First-principles data

orthorhombic magnesium orthovanadate (space group Cmce, #64), (130) face, O (out of MgO2) termination above MgO (out of MgVO), half a layer of O, V (out of MgVO), O, MgO (out of MgO2) and O by DFT-r2SCAN → filled surface states above valence top 1.00 eV, tensile surface stress averaged over directions 0.2 N/m
rhombohedral sodium metathioborate (space group R-3c, #167), (11-20) face, Na (out of Na2S) termination above NaS (out of Na2S) and S by DFT-r2SCAN → tensile surface stress averaged over directions -0.1 N/m
rhombohedral barium hexafluorogermanate (space group R-3m, #166), Cr incorporated on the Ge sublattice by DD-RSH-CAM → transition level above valence band (+2/+1) 1.19 eV, transition level below conduction band (+2/+1) 11.70 eV, transition level above valence band (+1/0) 2.27 eV, transition level below conduction band (+1/0) 10.62 eV, transition level above valence band (0/-1) 5.43 eV, transition level below conduction band (0/-1) 7.46 eV
cotunnite-type PbBr2 (space group Pnma), (001) surface, ending in Br over Pb by r2SCAN+rVV10 → surface energy 0.23 J/m²
orthorhombic Mg2ZnSe2S (space group Cmc2_1, #36), Mg monovacancy by r2SCAN with HSE06 band edges → transition level above valence band (-1/-2) 1.94 eV, transition level below conduction band (-1/-2) 1.60 eV
triclinic C12H8Hg2I4N6 (space group P-1, #2), (11-1) face, H (out of CH3) termination above CH2 (out of CH3) and 2 C, from the bulk band edges by DFT-HSE06 → electron affinity 4.31 eV
ZnSe, In migration by the interstitial mechanism, zinc-blende, charge +1 by RPA+ on HSE06's orbitals (remark: this method missed its lab check) → migration barrier (in all three dimensions) 0.22 eV
orthorhombic HfFe2Si2 (space group Pbcm, #57), (100) face, Si termination above Fe by DFT-r2SCAN → surface energy 2.12 J/m²
Ag2ZnAlF7 weberite, (001) face, F termination above 2 F, from the bulk band edges by DFT-r2SCAN → ionization potential 7.06 eV
wurtzite gallium nitride, Mg incorporated on the Ga sublattice next to a Ga monovacancy by DFT-HSE06 (remark: Mg_Ga–v_Ga(-4) may not be converged; Mg_Ga–v_Ga can rearrange into a lower defect) → transition level above valence band (-3/-4) 3.09 eV, transition level below conduction band (-3/-4) 0.11 eV
tetragonal NbMo7 (space group P4/mmm, #123), (101) face, half a layer of Mo termination above NbMo by DFT-r2SCAN → work function 3.77 eV
LiSr4B3N6 (space group Im-3m), (100) surface, ending in half a plane of Sr over N, from the bulk band edges by DFT-r2SCAN (remark: The ionisation energy lies outside the usual range, so it may be wrong) → electron affinity -1.00 eV